First-principles data

We ran r2SCAN on carbon on oxygen's site with extra hydrogen near the interface of amorphous SiO2 on amorphous InGaZnO4, model 2 (6.6 Å from interface 1 on the amorphous InGaZnO4 side) (remark: one site in one model; one charge is only metastable; the glass itself may hold the carrier; the passivant doesn't stay bonded at the defect; a nearby site is lower; a lower state of another sort isn't counted; includes a wider rearrangement of the stack; an unsure charge correction; its depth differs with its charge; the same calculation in HSE06 missed its lab check) and found that its transition level above valence band of amorphous InGaZnO4 (+7/+5) is 2.27 eV. We ran r2SCAN on N on O's site with added H near the interface of amorphous Al2O3 on amorphous InGaZnO4 (2.7 Å into the amorphous InGaZnO4 from interface 2) (remark: one site in one model; a metastable level in HSE06; the glass itself may hold the carrier; the passivant doesn't stay bonded at the defect; a nearby site is lower; a lower state of another sort isn't counted; includes a wider rearrangement of the stack; an unsure charge correction; the same calculation in HSE06 missed its lab check) and found that its transition level above valence band of amorphous InGaZnO4 (+6/+5) is 0.91 eV and its transition level above valence band of amorphous InGaZnO4 (+5/+4) is 0.76 eV.